Compound & Symmetry & Case & Functional & Remark & Result \\
\hline
tetragonal NbW$_8$ (100) surface & I4/mmm, No. 139 & film thickness 14.3 Å & HSE12 & doubtful: it includes the strain energy of another functional's geometry & surface energy γ 4.75 J m⁻² \\
RbAlSbH & R3m & - & r2SCAN+SOC & - & electron band mass 0.40 m₀ \\
WMoSi2 & P4mm & neutral Mo-on-W antisite, 32-atom cell, from the pure elements & r2SCAN meta-GGA & - & defect formation enthalpy ΔH$_f$ -0.30 eV \\
trigonal HfTi$_3$As$_2$P$_2$ (11$\bar{2}$0) surface & P3m1, No. 156 & film thickness 7.1 Å & PET-MAD-S 1.6 (machine-learned potential) & - & surface energy γ 1.75 J m⁻² \\
rhombohedral Na$_2$Sc$_2$TiSn$_3$O$_{12}$ & R3, No. 146 & - & mBJ & - & calculated electronic band gap 4.24 eV \\
MgHgZnTe3 & Cm & (010) surface, 4.5 Å film & BEEF-vdW & - & ionization potential (IP) 5.65 eV \\
monoclinic Tl$_2$Sn$_2$S$_3$ & C2/c, No. 15 & Ge on the Sn site (GeSn), substituted fraction x = 1/8 & HSE06 hybrid DFT & - & calculated widest DOS gap near the Fermi level E$_F$ 1.308 eV; calculated energy of the lowest unoccupied state relative to the highest occupied state 1.308 eV \\
tetragonal Zr$_2$PdSb$_3$ & P$\bar{4}$m2, No. 115 & neutral vacancy on the Pd sublattice (VPd), 24-atom supercell & HSE06 hybrid DFT & - & N(E) within ~0.4 eV of E$_F$ 0.382 states/eV per atom \\
monoclinic K$_3$AlO$_3$ & C2/m, No. 12 & neutral vacancy on the K sublattice (VK) (site 2 of 3), 28-atom supercell & DFT (PBEsol) & - & calculated widest DOS gap near the Fermi level E$_F$ 3.128 eV; calculated energy of the lowest unoccupied state relative to the highest occupied state 0.000 eV \\
orthorhombic Nb$_2$Sn$_3$ (001) surface & Cmce, No. 64 & film thickness 14.2 Å & HSE06 hybrid DFT & doubtful: it includes the strain energy of another functional's geometry & surface energy γ 1.49 J m⁻² \\
hexagonal Au$_5$Cu & P$\bar{6}$2m, No. 189 & Li on the Au site (LiAu) (next to 9 Au and 3 Cu), substituted fraction x = 1/30 & HSE06 hybrid DFT & - & substitutional energy -1.13 eV \\
tetragonal LaCu$_2$P$_2$ (100) surface & P4/nmm, No. 129 & film thickness 8.4 Å & r2SCAN+SOC & - & calculated electronic band gap 0.00 eV \\
orthorhombic W$_2$Mo$_2$CrC$_5$ & Amm2, No. 38 & O on the C site (OC) (site 4 of 5), substituted fraction x = 1/25 & HSE03 & - & N(E) within ~0.4 eV of E$_F$ 0.141 states/eV per atom \\
hexagonal Sc$_2$Fe$_3$Al (10$\bar{1}$0) surface & P6$_3$/mmc, No. 194 & film thickness 12.9 Å & DFT (PBEsol) & - & N(E) within ~0.2 eV of E$_F$ 0.960 states/eV per atom; spin polarization near the Fermi level -17.25 %; max. atomic spin moment m$_s$ 2.206 μB \\
monoclinic Zr$_7$CN$_6$ & C2/m, No. 12 & neutral vacancy on the Zr sublattice (VZr) (site 1 of 4), vs. pure elements, 42 atoms/cell & GAM & doubtful: it includes the strain energy of another functional's geometry & defect formation enthalpy ΔH$_f$ 2.28 eV \\
Nb6WIr & Amm2 & - & DFT (PBEsol) & - & N(E) within ~0.4 eV of E$_F$ 0.685 states/eV per atom \\
orthorhombic SrCaAg$_3$ & Cmcm, No. 63 & Cd on the Ca site (CdCa), substituted fraction x = 1/6 & PET-OMat-S (machine-learned potential) & - & substitutional energy 0.53 eV \\
tetragonal CoPd$_9$Cu$_2$ & P4/mmm, No. 123 & neutral Pd-on-Cu antisite defect (PdCu), vs. pure elements, 48 atoms/cell & DFT (PBEsol) & not the ground state & defect formation enthalpy ΔH$_f$ 0.15 eV \\
orthorhombic LaGaSe$_2$ & Pmc2$_1$, No. 26 & neutral vacancy on the La sublattice (VLa), vs. pure elements, 32 atoms/cell & HSE06 hybrid DFT & doubtful: it includes the strain energy of another functional's geometry & defect formation enthalpy ΔH$_f$ 6.34 eV \\
rhombohedral Sc$_2$FeCo$_3$ & R$\bar{3}$m, No. 166 & Au on the Fe site (AuFe), substituted fraction x = 1/4 & r2SCAN+rVV10 & - & N(E) within ~0.4 eV of E$_F$ 0.807 states/eV per atom; spin polarization near the Fermi level -45.74 %; net spin magnetization integrated over the cell 18.93 μB; max. atomic spin moment m$_s$ 2.595 μB \\
orthorhombic Mg$_6$Zn$_2$S$_3$O$_2$SeTe$_2$ & Pmm2, No. 25 & - & MACE-MPA-0 (machine-learned potential) & doubtful: it relaxed to a cell whose proportions differ from the given one's by over 8% & highest Γ-point phonon frequency of the simulation cell 506.0 cm^-1; energy relative to the composition-weighted average of Zn$_8$S$_3$O$_2$SeTe$_2$ and Mg$_8$S$_3$O$_2$SeTe$_2$ in their Pmm2 forms 49.25 meV atom⁻¹ \\
NaLiTe & P-62m & - & r2SCAN+D4 & - & formation energy per atom -1.14 eV atom⁻¹ \\
tetragonal Li$_2$TlI$_2$Cl & I$\bar{4}$2m, No. 121 & - & HSE06 hybrid DFT & - & formation energy per atom -1.32 eV atom⁻¹ \\
TaWMo2S8 & Pm & neutral Mo-on-S antisite (site 5 of 8), 24-atom cell & rVV10 & - & N(E) within ~0.4 eV of E$_F$ 0.386 states/eV per atom \\
tetragonal CaPt$_2$Ga$_2$ & P4/nmm, No. 129 & neutral Pt-on-Ca antisite defect (PtCa), 30-atom supercell & r2SCAN+SOC & - & N(E) within ~0.4 eV of E$_F$ 0.377 states/eV per atom \\
hexagonal sodium diselenide (11$\bar{2}$0) surface & P6$_3$/mmc, No. 194 & film thickness 11.6 Å & PET-OMAD-S (machine-learned potential) & - & surface energy γ 0.38 J m⁻² \\
orthorhombic NbPd$_2$ & Immm, No. 71 & Cd on the Pd site (CdPd), substituted fraction x = 1/18 & DFT (PBEsol) & - & N(E) within ~0.4 eV of E$_F$ 0.611 states/eV per atom \\
tetragonal CaPtSiGe$_2$ (100) surface & I4mm, No. 107 & film thickness 17.4 Å & r2SCAN meta-GGA & - & N(E) within ~0.2 eV of E$_F$ 0.302 states/eV per atom \\
monoclinic Cd$_7$S$_2$Se$_3$Te$_2$ & Cm, No. 8 & Bi on the Te site (BiTe) (site 1 of 2), substituted fraction x = 1/6 & r2SCAN meta-GGA & - & substitutional energy 1.98 eV \\
triclinic Pd$_5$Au$_4$Ag$_2$ & P$\bar{1}$, No. 2 & - & DFT-LDA & - & calculated electronic band gap 0.00 eV \\
CaLa4N4 & I4/m & (101) surface, 8.9 Å film & WC & doubtful: it includes the strain energy of another functional's geometry & surface energy γ 0.70 J m⁻² \\
Mo2C & Pbcn & Si substituting for C, 12.5% Si & r2SCAN meta-GGA & - & N(E) within ~0.4 eV of E$_F$ 0.581 states/eV per atom \\